Calculated properties

At the r2SCAN meta-GGA level, In3Ga3Sb2As4 (P3m1) shows a crystal density of 5.468 g/cm3, an average nearest-neighbor distance of 2.582 Å, an a of 4.256 Å, a lattice constant c of 21.24 Å and a ⟨dNN⟩ (Sb site, 4-fold coordination) of 2.734 Å.

At the r²SCAN+rVV10 level, AgCu (R-3m) (-0.75% uniaxial strain parallel to [0001]) shows a computed VBM–CBM gap of 0.00 eV.

According to MACE-MPA-0 (machine-learned potential), Sr7In3O2 (Cmmm) (+2% uniaxial strain parallel to [100]) has an energy difference ΔE with respect to the unstrained lattice of 1.554 meV/atom and a uniaxial tensile stress (negative in compression) of 0.851 GPa.

At the r2SCAN meta-GGA level, LaCr2Si2 (I4/mmm) (+1.6% [110] uniaxial strain, lateral dimensions fixed) shows a net spin moment of 0.00 μ_B/atom.

At the r²SCAN+rVV10 level, CS2 (P42/mnm) (2 GPa) shows a volumetric strain of -16.39 %.

According to HLE17, Ga4AlPN6 (R3) has a computed smallest valence-to-conduction band gap at the same k-point of 2.247 eV.

According to DFT (PBEsol), MnIr3 (Cmcm) has a net spin moment of 0.00 μ_B/atom.

At the vdW-DF level, ordered ZnSe0.125Te0.875 (Pmm2) shows a harmonic mean of the directional hole effective masses of 0.237 m₀.

According to MACE-MPA-0 (machine-learned potential), CaFeNiSi2 (I-4m2) (-1% biaxial strain in the (001) plane) has a cell volume per atom of 15.2 Å3/atom.

According to r2SCAN meta-GGA, KBrF2 (R-3m) has a computed smallest valence-to-conduction band gap at the same k-point of 3.153 eV.

According to HSE06+D3(BJ), CCl2F3I (Cmce) (+2.4% [001] uniaxial strain, lateral dimensions fixed) has a computed VBM–CBM gap of 3.30 eV.

According to r2SCAN meta-GGA, Cu2O (Pn-3m) (+2.25% shear strain between [110] and [001]) has an electron effective mass m* of 0.94 m₀. In experiments on unstrained Cu2O (Pn-3m), the electron mass is 0.96 m_e.

According to HSE06 hybrid DFT, CaYCo2Al (Imm2) (remark: doubtful: it relaxed to a cell whose proportions differ from the given one's by over 8%) has a cell volume per atom of 18.5 Å3/atom.

According to HSE06 hybrid DFT, Cd6ZnS2Se5 (R3m) (-3.6% biaxial strain in the (0001) plane, other dimensions held) has a computed smallest valence-to-conduction band gap at the same k-point of 1.676 eV.

At the DFT-LDA level, InAsS4 (I-4) shows an electron effective mass m* of 0.74 m₀.

At the DFT (PBEsol) level, Cd7Se3Te4 (R3m) (strained +2.4% in shear between [1-100] and [0001]) shows an energy difference ΔE with respect to the unstrained lattice of 0.715 meV/atom and a stress in shear of 0.303 GPa.